| Compound | Symmetry | Functional | Remark | V/N [Å³ per atom] |
|---|---|---|---|---|
| orthorhombic ordered W₀.₅Mo₀.₅S₀.₅TeSe₀.₅ | Pmn2₁, no. 31 | MACE-MPA-0+D3(BJ) (machine-learned potential) | - | 21.8 |
| tetragonal KSbF₆ (potassium hexafluoroantimonate) | P4₂/mcm, no. 132 | PBEsol | - | 16.9 |
| Ba2OsInO6 | Fm-3m | MACE-MPA-0 (machine-learned potential) | not the ground state | 14.5 |
| Heusler MnNi2Ge | Fm-3m | PBEsol | - | 11.7 |